gaseous Pb(OH), name: hydroxolead by binary-encounter-Bethe (BEB) theory on Hartree-Fock orbitals with an ωB97M-V threshold (remark: this method missed its lab check; too low, as an outer core shell is left out) => total electron-impact ionization cross section at the peak 6.13 Å²
gaseous Bi(NMe2)3, name: tris(dimethylamido)bismuth by binary-encounter-Bethe (BEB) theory on Hartree-Fock orbitals with an ωB97M-V threshold (remark: this method missed its lab check) => total electron-impact ionization cross section at the peak 28.0 Å²
gaseous OsOCl3, name: trichlorooxoosmium by binary-encounter-Bethe (BEB) theory on G0W0 levels//ωB97X-D3(BJ) (remark: not checked against measurements) => total electron-impact ionization cross section at the peak 16.7 Å², E(σ_max) for electron-impact ionization 74 eV
gaseous WH2Cl4, name: tetrachlorodihydridotungsten by binary-encounter-Bethe (BEB) theory on G0W0 levels//ωB97X-D3(BJ) (remark: not checked against measurements) => total electron-impact ionization cross section at the peak 19.5 Å², E(σ_max) for electron-impact ionization 68 eV
gaseous Ru(PF3)4, name: tetrakis(trifluorophosphine)ruthenium by binary-encounter-Bethe (BEB) theory on G0W0 levels//ωB97X-D3(BJ) (remark: not checked against measurements) => total electron-impact ionization cross section at the peak 29.3 Å², E(σ_max) for electron-impact ionization 104 eV
gaseous CF3CH2CH3, name: 1,1,1-trifluoropropane by binary-encounter-Bethe (BEB) theory on G0W0 levels//ωB97X-D3(BJ) (remark: this method missed its lab check) => total electron-impact ionization cross section at the peak 10.3 Å²
gaseous TiCpF2, name: (cyclopentadienyl)difluorotitanium by binary-encounter-Bethe (BEB) theory on G0W0 levels//ωB97X-D3(BJ) (remark: not checked against measurements) => total electron-impact ionization cross section at the peak 16.9 Å², E(σ_max) for electron-impact ionization 86 eV
gaseous Co(acac)2, name: bis(acetylacetonato)cobalt by binary-encounter-Bethe (BEB) theory on G0W0 levels//ωB97X-D3(BJ) (remark: not checked against measurements) => total electron-impact ionization cross section at the peak 34.9 Å², E(σ_max) for electron-impact ionization 84 eV
gaseous Pd(allyl)(OH), name: (allyl)(hydroxo)palladium by binary-encounter-Bethe (BEB) theory on G0W0 levels//ωB97X-D3(BJ) (remark: not checked against measurements) => total electron-impact ionization cross section at the peak 16.8 Å², E(σ_max) for electron-impact ionization 79 eV
gaseous SnH3(NEt2), name: (diethylamido)trihydridotin by binary-encounter-Bethe (BEB) theory on Hartree-Fock orbitals with an ωB97M-V threshold (remark: this method missed its lab check) => total electron-impact ionization cross section at the peak 18.0 Å²
gaseous NbCl5(SMe2), name: pentachloro(dimethyl sulfide)niobium by binary-encounter-Bethe (BEB) theory on G0W0 levels//ωB97X-D3(BJ) (remark: not checked against measurements) => total electron-impact ionization cross section at the peak 32.4 Å², E(σ_max) for electron-impact ionization 68 eV
gaseous Ge2, name: digermanium by binary-encounter-Bethe (BEB) theory on G0W0 levels//ωB97X-D3(BJ) (remark: this method missed its lab check) => total electron-impact ionization cross section at the peak 9.57 Å²